DFT results

| crystal | space group | case | method | remark | result | lab value |
|---|---|---|---|---|---|---|
| C4H3BrN2 | P21/c | at 2 GPa | MS-B86bl | - | calculated minimum vertical band gap 3.545 eV | - |
| monoclinic HgCd₄S₂Te₃ | Cm, No. 8 | - | WC | - | calculated minimum vertical band gap 0.204 eV | - |
| monoclinic C₁₂H₁₆CdN₂O₈ | C2/m, No. 12 | - | r²SCAN0 | - | calculated minimum vertical band gap 5.898 eV | - |
| BaLaNiBiO6 | Cm | - | M08-SO | doubtful | calculated minimum vertical band gap 2.764 eV | - |
| monoclinic selenious anhydride | P2₁, No. 4 | - | GW (G0W0@HSE06) | - | calculated minimum vertical band gap 5.585 eV | - |
| rhombohedral Al₃B₂P₃As₂ | R3m, No. 160 | - | M05 | - | calculated minimum vertical band gap 2.057 eV | - |
| orthorhombic Al₃Ga₅Sb₈ | Amm2, No. 38 | - | DD-PBE0 | - | calculated minimum vertical band gap 0.682 eV | - |
| monoclinic HgZnMg₂SSe₃ | Pm, No. 6 | under 1 GPa | HSEsol | - | calculated minimum vertical band gap 1.782 eV | - |
| monoclinic C₂H₂Cl₄ | P2₁/c, No. 14 | under 1 GPa | MN12-SX | - | calculated minimum vertical band gap 6.703 eV | - |
| orthorhombic MnNF | Pmn2₁, No. 31 | - | LAK | - | calculated minimum vertical band gap 0.693 eV | - |
| CH2N4 | P1 | - | HSE06+D3(BJ) | - | calculated minimum vertical band gap 7.125 eV | - |
| cubic xenon | Fm3̄m, No. 225 | - | HSE06+D3 | - | calculated minimum vertical band gap 7.383 eV; shear modulus (VRH average) 0.89 GPa; Young's modulus (Voigt–Reuss–Hill average) 2.28 GPa; elastic stiffness c11 2.35 GPa; elastic stiffness c12 1.38 GPa; elastic stiffness c44 1.34 GPa | Xe (fcc, Fm-3m): band gap = 9.3 eV |